Calculations on K2Li6HfTe6 (R-3) with r2SCAN+rVV10 yield an E_f of -1.13 eV/atom.
Calculations on Cu3Cd2Si (P4132) with r2SCAN yield a magnetic moment per atom of 0.00 μB/atom.
Calculations on the (001) surface plane of monoclinic Pt₁₄Te₂₅ (Cm, monoclinic) (slab: large) with BEEF-vdW, on RPBE's structures (remark: relaxed again to a volume 8% larger than its try's) yield an OH adsorption energy (BEEF-vdW) of -0.65 eV, an OOH adsorption energy (BEEF-vdW) of 2.44 eV and a BEEF-vdW adsorption energy difference (OH minus OOH) of -3.09 eV.
With r2SCAN+rVV10, we obtain for orthorhombic TlCuO₂ (Cmcm, orthorhombic) a magnetic moment per atom of 0.00 μB/atom.
Calculations on the (0001) surface plane of hexagonal TlTaWMoSe₆ (P-6, hexagonal) with r2SCAN+rVV10 yield a semi-local DFT ionization potential (IP) of 3.76 eV and an EA (semi-local DFT) of 2.84 eV.
With r2SCAN+rVV10, we obtain for the (101) surface of InRh12Sb10Se13 (P1) a γ_surf of 1.11 J m-2.
With r2SCAN+rVV10, we obtain for K2ZnO2 (Ibam) a mean atomic volume of 16.4 A^3/atom.
Calculations on DyRuSi2 (Cmcm) with PBEsol (remark: 4f moments left out) yield a magnetic moment per atom of 0.00 μB/atom.
With r2SCAN, we obtain for the (010) surface plane of orthorhombic Co₈Pt₁₆BP₃ (Pmm2, orthorhombic) an energy of adsorption of H₂O (r²SCAN meta-GGA) of -0.40 eV, an energy of adsorption of NH₃ (r²SCAN meta-GGA) of -0.71 eV and a r2SCAN adsorption energy difference (H₂O minus NH₃) of 0.31 eV.
In the lab, Mo9O26 (phase not stated) shows a formation enthalpy of -6531 kJ/mol. Calculations on beta'-Mo₉O₂₆ with r2SCAN+U yield an E_f of -1.92 eV/atom.
Calculations on OsGa2 (Fddd) with r2SCAN+rVV10 yield a mean atomic volume of 14.0 A^3/atom.
With r2SCAN+U, we obtain for orthorhombic CrAsO₃ (Pnma, orthorhombic) a maximum local magnetic moment of 2.50 μ_B, a J_s of 0.00 T and a min(E_non-FM) − E_FM of -2 meV per magnetic atom.
Calculations on monoclinic Li₇Be₄Mo₉Si₁₄N₃₆ (Cm, monoclinic) with r2SCAN+rVV10 yield a mean atomic volume of 9.4 A^3/atom.
Calculations on rhombohedral NaTaSe₂ (R3m, rhombohedral) with r2SCAN+rVV10 yield a magnetic moment per atom of 0.00 μB/atom.
Calculations on MgZr12Al3 (P-6m2) with r2SCAN yield a mean atomic volume of 21.4 A^3/atom.
Calculations on monoclinic La₄₈Ni₁₅N (Cm, monoclinic) with r2SCAN yield an E_f of -0.19 eV/atom.
Calculations on InNbMoO7 (P21/m) with r2SCAN+rVV10 yield a theoretical density of 5.16 g cm⁻³, a decomposition energy ΔE_d (compound minus competing phases) of 121 meV/atom and a cohesive energy (E_coh) of 5.79 eV/atom.
Calculations on orthorhombic V₁₅OsB₁₆ (Pmm2, orthorhombic) with r2SCAN yield a mean atomic volume of 9.0 A^3/atom.
With r2SCAN, we obtain for monoclinic LiMnPd₁₄S₁₆ (Cm, monoclinic) a theoretical density of 6.15 g cm⁻³, a decomposition energy ΔE_d (compound minus competing phases) of 48 meV/atom and a cohesive energy (E_coh) of 3.93 eV/atom.
With r2SCAN+rVV10, we obtain for the (0001) surface plane of trigonal Cs₃Sc₈Zr₄O₈N₈ (P321, trigonal) a work function of 2.20 eV.
With revTPSS, we obtain for HfAu8 (P-31m) a mean atomic volume of 17.3 A^3/atom.
Calculations on monoclinic ZnSnP₂ (Cm, monoclinic) with r2SCAN yield a magnetic moment per atom of 0.00 μB/atom.
Calculations on cubic Ni₆CdSnN₂ (Fm-3m, cubic) with r2SCAN yield an E_f of -0.09 eV/atom.
With r2SCAN, we obtain for orthorhombic TiZnGa₂ (Pmma, orthorhombic) an E_f of -0.41 eV/atom.